Simulation summary

amorphous 4:2:3 indium-gallium-zinc oxide, In atom (bonded to 6 O; 2.52 Å from the defect) at an O vacancy holding one H (charge -1; as H on metal; the missing O was bonded to 2 In and 2 Ga; nearest metals In at 1.5 Å, Zn at 1.7 Å, In at 2.3 Å, Ga at 2.8 Å and Ga at 3.7 Å)
functional: HSE06 on r2SCAN geometries
remark: such values missed their lab check, which had only other elements; a learned potential made the glass; metals trap two of the electrons, and in HSE06 such forms are almost never as stable as charge +1
¹¹⁵In quadrupolar coupling constant C_Q: -146 MHz

4H-SiC [P6₃mc, #186], Co-for-C substitution, 4H crystal with 1E20 cm-3 defects of charge +1, Co shifted off the k-type C site as in a vacancy-interstitial complex, carrier-phonon scattering omitted, orientation-averaged
functional: PBEsol (partly with r2SCAN force constants) + T-matrix and Boltzmann transport
remark: the same calculation in r2SCAN missed its lab check on dopants that give free carriers; the defect's scattering is probably a little low; from a small supercell, whose images affect the defect strongly; rough, as a distortion around the defect is nearly unstable
phonon thermal conductivity at room temperature with defect-induced force-constant changes but no mass difference: 145 W/m-K

low-density a-InGaZnO₄ (ρ = 4.75 g/cm³), O atom (neighbours Zn at 1.94 Å (which has 4 O), Zn at 1.95 Å (4 O), In at 2.03 Å (5 O); 2.83 Å from the defect) at an O vacancy holding one H (charge -1; as H on metal; the missing O was bonded to 1 In, 1 Ga and 1 Zn; nearest metals Zn at 1.6 Å, Ga at 2.0 Å, In at 2.5 Å, Ga at 3.2 Å and Zn at 3.7 Å)
functional: HSE06 ΔSCF on r2SCAN geometries
remark: not checked against measurements; a learned potential made the glass; metals trap two of the electrons, and in HSE06 such forms are almost never as stable as charge +1; without the cell's charged background, about 0.2 eV higher per unit of positive charge
ΔEB(O 1s) with respect to the pristine-film O average: -1.03 eV

CoCl adsorbate on the Co/Si-terminated CoSi(100) slab with a pre-existing Si adlayer of 15.4 atoms nm⁻², lateral cell area: 1.17 nm²
functional: rev-vdW-DF2
nearest surface Si distance from adsorbate Co: 2.21 Å
shortest bond between an Co atom of the adsorbate and an Co atom of the surface: 2.60 Å
nearest surface Si distance from adsorbate Cl: 2.47 Å
cobalt–chlorine bond length in the adsorbate: 2.28 Å

bare Co(0001), reaction [C5H7O2]* + Hf(NMe2)4 → NMe2* + [C5H7O2]Hf(NMe2)3* (Hf(NMe2)4 = tetrakis(dimethylamido)hafnium) at a full inhibitor layer of acetylacetone (enol) (bound by Hacac → C5H7O2* + ½ H2; 2.7 per nm²), less one molecule per cell,, 1.47 nm² cell
functional: rev-vdW-DF2//r2SCAN+rVV10
remark: not checked against measurements
reaction energy with the products still adsorbed, referenced to the separated reactants: -0.69 eV

product complex of the gas-phase reaction Al(CH3CH(CH3)O)(CH3)2 + Si(OH)2(OSiH3)2 → Al(OSi(OH)(OSiH3)2)(CH3)2 + CH3CH(CH3)OH, singlet; second reactant: a molecular model of a geminal silanol; surface modeled: silica
functional: ωB97M-V//ωB97X-D3(BJ)
remark: not checked against measurements
enthalpy relative to the separated reactants at 298 K: -153.8 kJ mol⁻¹

dissociative attachment of a free electron to CuF₂ (gas phase, products CuF⁻ and F)
functional: ωB97M-V//ωB97X-D3(BJ)
remark: not checked against measurements
reaction threshold energy from thermochemistry at 0 K: 2.56 eV

Mg-doped Cu(110) (one substitutional dopant, site 3.7 Å below the surface)
functional: BEEF-vdW on rescaled rev-vdW-DF2 geometries
remark: the same calculation in rev-vdW-DF2 missed its lab check on pure metals
E_sub (Mg replacing Cu, solid Mg and Cu as references): -0.12 eV

antipolar Pbca ZrO₂ with cation-site fractions of 6.25% Mo and 3.12% compensating vacancies, no applied stress, one SQS realization with cell contents Zr₂₉Mo₂O₆₄
functional: r2SCAN+rVV10
mean Bader net atomic charge on molybdenum: 2.83 e
mean Bader net atomic charge on zirconium: 2.69 e
mean Bader net atomic charge on oxygen: -1.31 e

gaseous IrF(CO)⁻, doublet, anion of: carbonylfluoroiridium
functional: ωB97X-D3(BJ)
q_Hirshfeld(Ir): -0.21 e
q_Hirshfeld(F): -0.43 e
total Hirshfeld charge of the carbon monoxide ligand: -0.36 e
Hirshfeld spin population on the Ir atom: 1.06
Hirshfeld spin population on the F atom: 0.01
Hirshfeld fragment spin population ρ_spin of the carbonyl ligand: -0.06

reactant complex of the gas-phase oxidative addition Mo(CH2CHCH2)Cp(CO) + HCl → MoH(CH2CHCH2)CpCl(CO), multiplicity = 1
functional: ωB97X-D3(BJ)
entropy relative to the separated reactants at 298 K and 1 bar: -139.9 J/(mol K)
total Hirshfeld charge of the reactant 1 fragment: -0.20 e

bare Mo(110) versus amorphous SiO2 with 4.1 OH per nm², initial uptake of MoCl5 after the inhibitor acetone (100 Pa; a layer with a one-molecule gap in each cell wherever it stays), precursor at 10 Pa
functional: transition-state theory on optB88-vdW//r2SCAN+rVV10 (no better than guessing on published processes)
remark: r2SCAN+rVV10 missed its lab check on sticking probabilities; first steps on ideal surfaces, not a film's selectivity; one patch of a glass that a learned potential made; the slab has a lower form; this approach missed its lab check on selectivity; uptake on Mo(110) is rough; uptake on SiO2 may be too low
log10(R_Mo(110)/R_SiO₂) for uptake at 250 °C: 0.0
log10(R_Mo(110)/R_SiO₂) for uptake at 400 °C: 0.4
log10(R_Mo(110)/R_SiO₂) for uptake at 550 °C: 1.0

Ruddlesden-Popper Sr₂TiO₄ with 1 Ti replaced by Sn per 4 formula units, stress-free, space group P4/m, the ideal Ruddlesden-Popper cell's axes a ≤ b, single domain at 0 K and fixed strain
functional: r2SCAN+rVV10 with PBEsol's Born charges and ε∞
remark: this method missed its lab check
directionally averaged static relative permittivity εr: 56.5
static k-value in the a direction: 75.9
static εr along b: 75.9
c-axis static dielectric constant: 17.6

polar Pca2₁ phase of HfO₂ with 3.12 cat.% Al and 3.12 cat.% Ta, no applied stress, one SQS realization with cell contents Hf₃₀AlTaO₆₄
functional: DFT-r2SCAN
one third of the trace of the static dielectric tensor at fixed strain: 22.3
long-axis (a) static dielectric constant, strain-clamped: 19.3
static dielectric constant along b at fixed strain: 24.4
low-frequency dielectric constant along [001], the polar axis, at constant strain: 23.2

amorphous Al2O3 with 7.2 OH per nm², O atom (in a molecule with no bond to the surface; bonded to Ru; one of 4 alike) of intact adsorbed RuO4, coverage 0.90 per nm²
functional: r2SCAN on r2SCAN+rVV10 geometries
remark: one small patch, and a learned potential made the glass; the surface is metastable, as it has a lower form
net Bader charge of the oxygen atom in the ground state: -0.56 e
spread of the O 1s initial-state shifts across like atoms (highest minus lowest): 0.11 eV

the reaction Rh(CH3C(O)CHC(CH2)O)(acac)2* → Rh(acac)2* + CH3C(O)CHC(CH2)O* on Si-terminated MnP-type RhSi(011) (axes b < a < c), acac: acetylacetonate
functional: optB88-vdW//rev-vdW-DF2
remark: the same calculation in rev-vdW-DF2 missed its lab check; the barrier may be too low, as DFT didn't follow the whole path; the saddle is mainly another motion than the bond's breaking
activation energy from the adsorbed reactant: 1.20 eV